We ran DFT (PBEsol) on YMoO3(100) surface (#62) (film thickness 11.8 Å) (remark: not the ground state; doubtful) and found that its surface energy per unit area is 1.3 J/m2.
We ran DFT (r2SCAN) on MgBeSe2(010) surface (#8) (film thickness 9.6 Å) and found that its ionization potential is 6.2 eV.
When a Cd-for-Ag substitution in AgCuFe2O4 (#187) (1 in every 4 substituted) is calculated with DFT (r2SCAN), the energy of substitution is -0.2 eV.
We ran PET-OMat-S+D3(BJ) (machine-learned potential) on a two-dimensional structure of Ga4SeS3 (#12) (2-layer-thick film) and found that its cleavage energy E_cl is 0.3 J/m2.
We ran hybrid DFT (HSE06) on the neutral Si vacancy (site 2 of 6) in Si8CGe7 (#25) (32-atom simulation cell) and found that its computed highest occupied to lowest unoccupied eigenvalue gap is 0.000 eV.
We ran MACE-MPA-0 (machine-learned potential) on Ti2NbSb(110) surface (#123) (film thickness 4.9 Å) and found that its surface energy per unit area is 1.2 J/m2.
When CsPo (#194) is calculated with PET-MAD-S 1.6 (machine-learned potential), the single-crystal elastic constant C44 is 6.25 GPa, the Hill-averaged Poisson ratio is 0.326, the aggregate compressional wave velocity V_P is 1.942 km s⁻¹, the polycrystalline transverse sound velocity is 0.986 km s⁻¹ and the Debye temperature from elastic constants is 85.99 K.
We ran DFT (PBEsol) on Mg5Al9 (#166) and found that its electronic density of states near the Fermi level (within about 0.4 eV) is 0.416 states/eV per atom.
When Li2In4Bi2Se3S (C2) is calculated with DFT (LDA) (remark: doubtful: it includes the strain energy of another functional's geometry), the heat of formation is -0.5 eV/atom.
We ran r2SCAN+rVV10 on F substituting for O in LiLa2FeO6 (R-3) (1 in 24) (remark: not the ground state) and found that its net μ_spin per cell is 11 μ_B and its maximum spin magnetic moment on a single atom is 2.400 μ_B.
When Al3Pt2 (#164) is calculated with DFT (r2SCAN), the electronic density of states near the Fermi level (within about 0.4 eV) is 0.180 states/eV per atom.
We ran DFT (PBEsol) on BaTa2Se2S4 (#8) and found that its heat of formation is -1.1 eV/atom.